Simulation summary

crystal & system & functional & remark & result \\
\hline
substitutional Cu on the Ni sublattice at the Σ5 (310)/[001] STGB in fluorite NiSi$_2$ & one solute per 0.92 nm² of boundary area & r2SCAN meta-GGA & not checked against measurements; the fracture surfaces are metastable; the cut leaves faces that lie above the crystal's plain ones & Rice-Wang embrittlement energy per solute atom, signed negative for embrittlers and positive for cohesion enhancers, solute at its lowest-energy site on either fracture surface -0.22 eV; change in work of separation per unit area (solute at its most stable site on either fracture surface) -0.04 J m⁻²; FS segregation energy of the solute from a substitutional site in bulk NiSi$_2$, minimum-energy site on either fracture surface (negative = bound) -1.68 eV \\
Mg segregated at the Σ9 (221)[1-10] symmetric tilt grain boundary in fcc Rh & one solute per 0.87 nm² of boundary area & DFT (PBEsol) & only its sign in r2SCAN was checked against measurements & Rice-Wang embrittlement energy per solute atom, signed negative for embrittlers and positive for cohesion enhancers, solute at its lowest-energy site on either fracture surface -1.05 eV \\
Re at the coincidence-lattice interface between Cu(111) and Si-terminated 3C-SiC(111) & one impurity atom per 0.72 nm², near-coincidence match of 13:9 surface cells, in-plane rotation 13.9°, misfit accommodated by straining SiC -1.4% and -1.4% & RPBE & the same calculation in r2SCAN missed its lab check; an idealized interface, with no sites tried inside the SiC; the conductor would break within itself first; includes a transfer of charge that parted faces wouldn't have & Δ(2γ_int) per solute atom in the Rice-Wang model, solute on the SiC fracture surface (negative = embrittling) 0.84 eV \\
Mg at the Rh/β-Si$_3$N$_4$ coincidence phase boundary, (111) plane of Rh against (0001) plane of β-Si$_3$N$_4$ & one impurity atom per 1.56 nm², near-coincidence match of 25:3 surface cells, in-plane rotation 30°, misfit accommodated by straining Si$_3$N$_4$ 2% and 2% & r2SCAN meta-GGA & this method missed its lab check; an idealized interface, with no sites tried inside the Si3N4; the host has moments that may be an artifact; the fracture surfaces are metastable; includes a transfer of charge that parted faces wouldn't have & Δ(2γ_int) per solute atom in the Rice-Wang model, solute on the Si$_3$N$_4$ fracture surface (negative = embrittling) -0.04 eV; ΔW$_{sep}$ (solute on the Si$_3$N$_4$ fracture surface) 0.00 J m⁻² \\
substitutional Co on W sites at the (114)[1-10] symmetric tilt grain boundary of C11b-WSi$_2$ & one solute per 0.82 nm² of boundary area & r2SCAN meta-GGA & not checked against measurements & Rice-Wang embrittlement energy per solute atom, signed negative for embrittlers and positive for cohesion enhancers, solute at its lowest-energy site on either fracture surface -0.28 eV; change in work of separation per unit area (solute at its most stable site on either fracture surface) -0.05 J m⁻²; FS segregation energy of the solute from a substitutional site in bulk WSi$_2$, minimum-energy site on either fracture surface (negative = bound) -2.09 eV \\
Sn at the Σ13 (31-40)[0001] symmetric tilt grain boundary in hcp Ru & one solute atom per 0.83 nm² & RPBE & only its sign in r2SCAN was checked against measurements; the host has moments that may be an artifact & effect of solute on work of separation, per solute atom, Rice-Wang (positive = cohesion-enhancing, negative = embrittling), without solute rearrangement to other surface sites -1.21 eV \\
C replacing Si at the coincidence-site interface joining the (001) face of B20 CoSi to the Ta-terminated (0001) face of WC-structured TaN & one impurity atom per 1.54 nm², near-coincidence match of 8:21 surface cells, in-plane rotation 0°, misfit accommodated by straining TaN -0.5% and -1.5% & r2SCAN meta-GGA & this method missed its lab check; an idealized interface, with no sites tried inside the TaN; r2SCAN probably overstates its magnetism; may not be fully relaxed; the host has moments that may be an artifact; the interface was relaxed in a higher electronic state; the conductor would break within itself first & Δ(2γ_int) per solute atom in the Rice-Wang model, solute on the TaN fracture surface (negative = embrittling) 0.64 eV; ΔW$_{sep}$ (solute on the TaN fracture surface) 0.07 J m⁻² \\
S substituting for Si at the coincidence interface of B20 CoSi(001) with bcc Ta(110) & one solute atom per 1.15 nm², matched at 6:15 surface cells, rotated by 1°, Ta strained by 2.7% and -3.2% & DFT (PBEsol) & the same calculation in r2SCAN missed its lab check; an idealized interface, with no sites tried inside the Ta; the interface was relaxed in a higher electronic state; the conductor would break within itself first & Δ(2γ_int) per solute atom in the Rice-Wang model, solute on the CoSi fracture surface (negative = embrittling) -0.69 eV \\